First-principles data

crystal, case, method, remark, result
"indium zinc oxide (amorphous, 2 In per 1 Zn)", "Zn atom (bonded to 4 O; 3.60 Å from the defect) at an O vacancy holding two H (charge +2; as one H on metal and a hydroxyl; the missing O was bonded to 2 In and 2 Zn; nearest metals Zn at 2.2 Å, In at 2.2 Å, Zn at 2.3 Å, In at 2.6 Å and In at 2.9 Å)", r²SCAN, such values missed their lab check; a learned potential made the glass; includes a lasting rearrangement of the glass, quadrupole coupling C_Q of ⁶⁷Zn 7.4 MHz; field-gradient asymmetry η 0.60
"indium zinc oxide (amorphous, 1 In per 1 Zn)", "Zn atom (bonded to 4 O; 2.51 Å from the defect) at an O vacancy with one H 4.2 Å away (charge +1; as H on metal; the missing O was bonded to 3 In and 1 Zn; the metals nearest to the vacant site are In at 2.0 Å, In at 2.3 Å, In at 2.5 Å, Zn at 2.6 Å and Zn at 2.6 Å)", HSE06 on r2SCAN geometries, such values missed their lab check; a learned potential made the glass, quadrupole coupling C_Q of ⁶⁷Zn 40.4 MHz
amorphous InGaZnO_x (In/Ga/Zn molar ratio 1/3/6), "Zn atom (bonded to 4 O at 1.93 to 2.09 Å), quenched sample no. 5, free of defects", r²SCAN, such values missed their lab check; a learned potential made the glass, quadrupole coupling C_Q of ⁶⁷Zn 13.6 MHz; field-gradient asymmetry η 0.15
"indium zinc oxide (amorphous, 1 In per 2 Zn)", "Zn atom (bonded to 4 O; 1.64 Å from the defect) at an O vacancy (charge +2; the missing O was bonded to 1 In and 3 Zn; nearest metals Zn at 1.6 Å, Zn at 2.2 Å, Zn at 2.2 Å, In at 3.2 Å and In at 3.3 Å)", r²SCAN, such values missed their lab check; a learned potential made the glass; includes a lasting rearrangement of the glass, quadrupole coupling C_Q of ⁶⁷Zn 23.2 MHz; field-gradient asymmetry η 0.35